DFT results

Within transition-state theory on ωB97M-V//r2SCAN+rVV10, bis(tert-butylimido)bis(dimethylamido)molybdenum adsorbed on a full inhibitor layer of acetic acid (bound by AcOH + NH2* → C2H3O2* + NH3; 4.3 per nm²), less one molecule per cell, on amorphous Si$_3$N$_4$ with 4.3 NH$_2$ and 4.3 NH per 100 Å² of surface (1.16 nm² cell, gas at 10 Pa) (remark: not checked against measurements; one patch of a glass that a learned potential made; the slab has a lower form; with estimated vibrations) is found to have a log10 of the equilibrium fractional coverage of the molecular (non-dissociated) precursor state at 250 °C, ignoring its reactions of -6.0.
Tetrakis(dimethylamido)molybdenum adsorbed on a full inhibitor layer of (dimethylamino)trimethylsilane (bound by SiMe3(NMe2) + H* → SiC3H9* + C2H7N; 2.7 per nm²), less one molecule per cell, on amorphous Al$_2$O$_3$ surface bearing 7.2 OH groups per nm² (1.11 nm² cell, gas at 10 Pa) was studied in transition-state theory on optB88-vdW//r2SCAN+rVV10 (remark: not checked against measurements; one patch of a glass that a learned potential made; the slab has a lower form; with estimated vibrations), where its log10 of the equilibrium fractional coverage of the molecular (non-dissociated) precursor state at 250 °C, ignoring its reactions equals -4.2.
MoO2Cl2 adsorbed on a full inhibitor layer of ethanol (bound by EtOH → C2H5O* + ½ H2; 5.7 per nm²) on bare (0001) face of ruthenium (1.57 nm² cell, gas at 10 Pa) was studied in transition-state theory on rev-vdW-DF2//r2SCAN+rVV10 (remark: not checked against measurements; the adsorbed precursor is ionized, so this holds only at about one per cell; with estimated vibrations), where its log10 of the equilibrium fractional coverage of the molecular (non-dissociated) precursor state at 400 °C, ignoring its reactions equals -8.5.
H2 adsorbed on amorphous TiO$_2$ with 4.1 OH per square nanometre, following O-H* + MoOF$_4$ → O-MoOF$_3$* + HF (1.46 nm² cell, gas at 10 Pa) was studied in transition-state theory on ωB97M-V//r2SCAN+rVV10 (remark: not checked against measurements; one patch of a glass that a learned potential made; the reference surface relaxed to a lower form), where its log10 of the equilibrium fractional coverage of the molecular (non-dissociated) precursor state at 250 °C, ignoring its reactions equals -8.1.
Butanethiol adsorbed on (101) face of α-cristobalite (SiO$_2$) bearing 4.9 OCH$_3$ groups per square nanometer (1.63 nm² cell, gas at 10 Pa) was studied in transition-state theory on ωB97M-V//r2SCAN+rVV10 (remark: not checked against measurements), where its log10 of the equilibrium fractional coverage of the molecular (non-dissociated) precursor state at 250 °C, ignoring its reactions equals -8.5.
Within transition-state theory on optB88-vdW//r2SCAN+rVV10, MoO2Cl2 adsorbed on a full inhibitor layer of pivalic acid (bound by tBuCOOH → C5H9O2* + ½ H2; 3.9 per nm²), less one molecule per cell, on bare TiN(100) (1.78 nm² cell, gas at 10 Pa) (remark: not checked against measurements; it binds more strongly between the inhibitors; the adsorbed precursor is ionized, so this holds only at about one per cell; with estimated vibrations) is found to have a log10 of the equilibrium fractional coverage of the molecular (non-dissociated) precursor state at 400 °C, ignoring its reactions of -7.4.
Bis(tert-butylimido)bis(dimethylamido)molybdenum adsorbed on a full inhibitor layer of trimethoxy(propyl)silane (bound by Si(nPr)(OMe)3 → SiC5H13O2* + CH2O* + ½ H2; 2.0 per nm²) on bare (110) face of tungsten (1.48 nm² cell, gas at 10 Pa) was studied in transition-state theory on r2SCAN+rVV10 (remark: not checked against measurements; with estimated vibrations), where its log10 of the equilibrium fractional coverage of the molecular (non-dissociated) precursor state at 250 °C, ignoring its reactions equals -8.1.